NaAgSb2 [P212121] by r²SCAN -> κL along a at 300 K (BTE, r2SCAN) 0.70 W/m-K, lattice thermal conductivity along the b axis at 300 K (BTE, r2SCAN) 0.55 W/m-K, κph ∥ c (300 K, BTE, r2SCAN) 0.70 W/m-K, Λ50 at 300 K (phonon BTE, r2SCAN) 19.4 nm, r2SCAN-BTE orientationally averaged lattice thermal conductivity at 300 K in the isotopically pure limit 0.65 W/m-K, r2SCAN BTE 4ph share of heat-carrying phonon scattering at T = 300 K 16.3 %
HfZrO4 (HZO) [P21] by r²SCAN -> κL along a at 300 K (BTE, r2SCAN) 8.54 W/m-K, lattice thermal conductivity along the b axis at 300 K (BTE, r2SCAN) 10.10 W/m-K, κph ∥ c (300 K, BTE, r2SCAN) 7.81 W/m-K, Λ50 at 300 K (phonon BTE, r2SCAN) 47.1 nm, r2SCAN-BTE orientationally averaged lattice thermal conductivity at 300 K in the isotopically pure limit 8.86 W/m-K, r2SCAN BTE 4ph share of heat-carrying phonon scattering at T = 300 K 3.0 %
Cd2GeSiP4 [I-4] by r²SCAN -> κL along a at 300 K (BTE, r2SCAN) 13.32 W/m-K, lattice thermal conductivity along the b axis at 300 K (BTE, r2SCAN) 13.32 W/m-K, κph ∥ c (300 K, BTE, r2SCAN) 12.36 W/m-K, Λ50 at 300 K (phonon BTE, r2SCAN) 501.6 nm, r2SCAN-BTE orientationally averaged lattice thermal conductivity at 300 K in the isotopically pure limit 13.31 W/m-K, r2SCAN BTE 4ph share of heat-carrying phonon scattering at T = 300 K 9.6 %
Ag2ZnGeTe4 [I-42m] by r²SCAN+rVV10 (remark: without scattering by electrons) -> κL along a at 300 K (BTE, r2SCAN) 1.55 W/m-K, lattice thermal conductivity along the b axis at 300 K (BTE, r2SCAN) 1.55 W/m-K, κph ∥ c (300 K, BTE, r2SCAN) 1.04 W/m-K, r2SCAN-BTE orientationally averaged lattice thermal conductivity at 300 K in the isotopically pure limit 1.39 W/m-K, r2SCAN-BTE phonon thermal conductivity at 300 K, maximised over all directions 1.55 W/m-K
MgSnAsP [I212121] by r²SCAN+rVV10 -> κL along a at 300 K (BTE, r2SCAN) 12.23 W/m-K, lattice thermal conductivity along the b axis at 300 K (BTE, r2SCAN) 12.85 W/m-K, κph ∥ c (300 K, BTE, r2SCAN) 13.16 W/m-K, Λ50 at 300 K (phonon BTE, r2SCAN) 203.1 nm, r2SCAN-BTE orientationally averaged lattice thermal conductivity at 300 K in the isotopically pure limit 13.14 W/m-K, r2SCAN BTE 4ph share of heat-carrying phonon scattering at T = 300 K 8.9 %
GaAg2Rb3S4 [Pna21] by r²SCAN+rVV10 -> κL along a at 300 K (BTE, r2SCAN) 0.50 W/m-K, lattice thermal conductivity along the b axis at 300 K (BTE, r2SCAN) 0.40 W/m-K, κph ∥ c (300 K, BTE, r2SCAN) 0.40 W/m-K, Λ50 at 300 K (phonon BTE, r2SCAN) 14.7 nm, r2SCAN-BTE orientationally averaged lattice thermal conductivity at 300 K in the isotopically pure limit 0.44 W/m-K, r2SCAN BTE 4ph share of heat-carrying phonon scattering at T = 300 K 13.3 %
MgKSb [P4/nmm] by r²SCAN+rVV10 -> κL along a at 300 K (BTE, r2SCAN) 5.35 W/m-K, lattice thermal conductivity along the b axis at 300 K (BTE, r2SCAN) 5.35 W/m-K, κph ∥ c (300 K, BTE, r2SCAN) 1.88 W/m-K, Λ50 at 300 K (phonon BTE, r2SCAN) 31.3 nm, r2SCAN-BTE orientationally averaged lattice thermal conductivity at 300 K in the isotopically pure limit 4.27 W/m-K, r2SCAN BTE 4ph share of heat-carrying phonon scattering at T = 300 K 10.3 %
Ga2TlKTe3 [P2/m] by r²SCAN+rVV10 -> κL along a at 300 K (BTE, r2SCAN) 0.47 W/m-K, lattice thermal conductivity along the b axis at 300 K (BTE, r2SCAN) 0.42 W/m-K, κph ∥ c (300 K, BTE, r2SCAN) 0.42 W/m-K, Λ50 at 300 K (phonon BTE, r2SCAN) 14.9 nm, r2SCAN-BTE orientationally averaged lattice thermal conductivity at 300 K in the isotopically pure limit 0.44 W/m-K, r2SCAN BTE 4ph share of heat-carrying phonon scattering at T = 300 K 17.9 %
WYB4 [Pbam] by r²SCAN (remark: without scattering by electrons; metallic, and in good metals electrons carry most of the heat; the lattice part leaves out scattering by electrons, so may be too high) -> κL along a at 300 K (BTE, r2SCAN) 37.99 W/m-K, lattice thermal conductivity along the b axis at 300 K (BTE, r2SCAN) 27.79 W/m-K, κph ∥ c (300 K, BTE, r2SCAN) 52.34 W/m-K, r2SCAN-BTE orientationally averaged lattice thermal conductivity at 300 K in the isotopically pure limit 41.39 W/m-K, r2SCAN-BTE phonon thermal conductivity at 300 K, maximised over all directions 52.34 W/m-K
ZnCd4Te5 [R3m] by r²SCAN+rVV10 -> κL along a at 300 K (BTE, r2SCAN) 3.79 W/m-K, lattice thermal conductivity along the b axis at 300 K (BTE, r2SCAN) 3.79 W/m-K, κph ∥ c (300 K, BTE, r2SCAN) 3.57 W/m-K, Λ50 at 300 K (phonon BTE, r2SCAN) 95.8 nm, r2SCAN-BTE orientationally averaged lattice thermal conductivity at 300 K in the isotopically pure limit 3.76 W/m-K, r2SCAN BTE 4ph share of heat-carrying phonon scattering at T = 300 K 28.8 %
Al4GeO8 [C2/m] by r²SCAN -> κL along a at 300 K (BTE, r2SCAN) 16.32 W/m-K, lattice thermal conductivity along the b axis at 300 K (BTE, r2SCAN) 41.28 W/m-K, κph ∥ c (300 K, BTE, r2SCAN) 20.19 W/m-K, Λ50 at 300 K (phonon BTE, r2SCAN) 50.8 nm, r2SCAN-BTE orientationally averaged lattice thermal conductivity at 300 K in the isotopically pure limit 27.30 W/m-K, r2SCAN BTE 4ph share of heat-carrying phonon scattering at T = 300 K 2.7 %
GaInAu2Te4 [I-4] by r²SCAN -> κL along a at 300 K (BTE, r2SCAN) 2.90 W/m-K, lattice thermal conductivity along the b axis at 300 K (BTE, r2SCAN) 2.90 W/m-K, κph ∥ c (300 K, BTE, r2SCAN) 0.90 W/m-K, Λ50 at 300 K (phonon BTE, r2SCAN) 47.2 nm, r2SCAN-BTE orientationally averaged lattice thermal conductivity at 300 K in the isotopically pure limit 2.24 W/m-K, r2SCAN BTE 4ph share of heat-carrying phonon scattering at T = 300 K 18.0 %
WAl2SiON4 [P3m1] by r²SCAN+rVV10 -> κL along a at 300 K (BTE, r2SCAN) 72.01 W/m-K, lattice thermal conductivity along the b axis at 300 K (BTE, r2SCAN) 72.01 W/m-K, κph ∥ c (300 K, BTE, r2SCAN) 3.93 W/m-K, Λ50 at 300 K (phonon BTE, r2SCAN) 48.4 nm, r2SCAN-BTE orientationally averaged lattice thermal conductivity at 300 K in the isotopically pure limit 50.12 W/m-K, r2SCAN BTE 4ph share of heat-carrying phonon scattering at T = 300 K 4.4 %
Zn2Pt2SnO8 [Cmc21] by r²SCAN -> κL along a at 300 K (BTE, r2SCAN) 14.86 W/m-K, lattice thermal conductivity along the b axis at 300 K (BTE, r2SCAN) 11.97 W/m-K, κph ∥ c (300 K, BTE, r2SCAN) 5.20 W/m-K, Λ50 at 300 K (phonon BTE, r2SCAN) 80.9 nm, r2SCAN-BTE orientationally averaged lattice thermal conductivity at 300 K in the isotopically pure limit 10.82 W/m-K, r2SCAN BTE 4ph share of heat-carrying phonon scattering at T = 300 K 7.2 %
Al7ScN8 [Cm] by r²SCAN -> κL along a at 300 K (BTE, r2SCAN) 98.10 W/m-K, lattice thermal conductivity along the b axis at 300 K (BTE, r2SCAN) 105.44 W/m-K, κph ∥ c (300 K, BTE, r2SCAN) 101.08 W/m-K, Λ50 at 300 K (phonon BTE, r2SCAN) 267.2 nm, r2SCAN-BTE orientationally averaged lattice thermal conductivity at 300 K in the isotopically pure limit 102.62 W/m-K, r2SCAN BTE 4ph share of heat-carrying phonon scattering at T = 300 K 2.0 %
CdMg3Sb8 [P1] by r²SCAN+rVV10 -> κL along a at 300 K (BTE, r2SCAN) 2.61 W/m-K, lattice thermal conductivity along the b axis at 300 K (BTE, r2SCAN) 2.92 W/m-K, κph ∥ c (300 K, BTE, r2SCAN) 3.43 W/m-K, Λ50 at 300 K (phonon BTE, r2SCAN) 133.0 nm, r2SCAN-BTE orientationally averaged lattice thermal conductivity at 300 K in the isotopically pure limit 3.00 W/m-K, r2SCAN BTE 4ph share of heat-carrying phonon scattering at T = 300 K 14.7 %
Mg2Sr2Sb3 [C2/m] by r²SCAN+rVV10 -> κL along a at 300 K (BTE, r2SCAN) 1.85 W/m-K, lattice thermal conductivity along the b axis at 300 K (BTE, r2SCAN) 2.64 W/m-K, κph ∥ c (300 K, BTE, r2SCAN) 2.15 W/m-K, Λ50 at 300 K (phonon BTE, r2SCAN) 23.3 nm, r2SCAN-BTE orientationally averaged lattice thermal conductivity at 300 K in the isotopically pure limit 2.20 W/m-K, r2SCAN BTE 4ph share of heat-carrying phonon scattering at T = 300 K 10.0 %
BeB2O4 [P-1] by r²SCAN -> κL along a at 300 K (BTE, r2SCAN) 78.06 W/m-K, lattice thermal conductivity along the b axis at 300 K (BTE, r2SCAN) 106.84 W/m-K, κph ∥ c (300 K, BTE, r2SCAN) 63.07 W/m-K, Λ50 at 300 K (phonon BTE, r2SCAN) 185.9 nm, r2SCAN-BTE orientationally averaged lattice thermal conductivity at 300 K in the isotopically pure limit 83.77 W/m-K, r2SCAN BTE 4ph share of heat-carrying phonon scattering at T = 300 K 1.8 %
TlCuHfTe3 [Pnma] by r²SCAN+rVV10 -> κL along a at 300 K (BTE, r2SCAN) 0.64 W/m-K, lattice thermal conductivity along the b axis at 300 K (BTE, r2SCAN) 1.22 W/m-K, κph ∥ c (300 K, BTE, r2SCAN) 0.35 W/m-K, Λ50 at 300 K (phonon BTE, r2SCAN) 7.3 nm, r2SCAN-BTE orientationally averaged lattice thermal conductivity at 300 K in the isotopically pure limit 0.74 W/m-K, r2SCAN BTE 4ph share of heat-carrying phonon scattering at T = 300 K 16.3 %
Sn3Ca9O2 [P-3m1] by r²SCAN -> κL along a at 300 K (BTE, r2SCAN) 4.35 W/m-K, lattice thermal conductivity along the b axis at 300 K (BTE, r2SCAN) 4.35 W/m-K, κph ∥ c (300 K, BTE, r2SCAN) 4.00 W/m-K, Λ50 at 300 K (phonon BTE, r2SCAN) 14.0 nm, r2SCAN-BTE orientationally averaged lattice thermal conductivity at 300 K in the isotopically pure limit 4.30 W/m-K, r2SCAN BTE 4ph share of heat-carrying phonon scattering at T = 300 K 12.3 %
HgMg2BiNa7TeO12 [C2] by r²SCAN -> κL along a at 300 K (BTE, r2SCAN) 2.41 W/m-K, lattice thermal conductivity along the b axis at 300 K (BTE, r2SCAN) 2.71 W/m-K, κph ∥ c (300 K, BTE, r2SCAN) 1.34 W/m-K, Λ50 at 300 K (phonon BTE, r2SCAN) 16.7 nm, r2SCAN-BTE orientationally averaged lattice thermal conductivity at 300 K in the isotopically pure limit 2.10 W/m-K, r2SCAN BTE 4ph share of heat-carrying phonon scattering at T = 300 K 11.6 %
Ga2BeO4 [Pnma] by r²SCAN -> κL along a at 300 K (BTE, r2SCAN) 7.22 W/m-K, lattice thermal conductivity along the b axis at 300 K (BTE, r2SCAN) 10.92 W/m-K, κph ∥ c (300 K, BTE, r2SCAN) 14.00 W/m-K, Λ50 at 300 K (phonon BTE, r2SCAN) 54.3 nm, r2SCAN-BTE orientationally averaged lattice thermal conductivity at 300 K in the isotopically pure limit 10.84 W/m-K, r2SCAN BTE 4ph share of heat-carrying phonon scattering at T = 300 K 5.3 %
Cu2PmBS4 [Ama2] by r²SCAN -> κL along a at 300 K (BTE, r2SCAN) 0.98 W/m-K, lattice thermal conductivity along the b axis at 300 K (BTE, r2SCAN) 0.92 W/m-K, κph ∥ c (300 K, BTE, r2SCAN) 0.89 W/m-K, Λ50 at 300 K (phonon BTE, r2SCAN) 13.0 nm, r2SCAN-BTE orientationally averaged lattice thermal conductivity at 300 K in the isotopically pure limit 0.94 W/m-K, r2SCAN BTE 4ph share of heat-carrying phonon scattering at T = 300 K 17.4 %
Ag6Cd3Sb4Se9S3 [R3] by r²SCAN -> κL along a at 300 K (BTE, r2SCAN) 0.37 W/m-K, lattice thermal conductivity along the b axis at 300 K (BTE, r2SCAN) 0.37 W/m-K, κph ∥ c (300 K, BTE, r2SCAN) 0.36 W/m-K, Λ50 at 300 K (phonon BTE, r2SCAN) 23.9 nm, r2SCAN-BTE orientationally averaged lattice thermal conductivity at 300 K in the isotopically pure limit 0.37 W/m-K, r2SCAN BTE 4ph share of heat-carrying phonon scattering at T = 300 K 29.6 %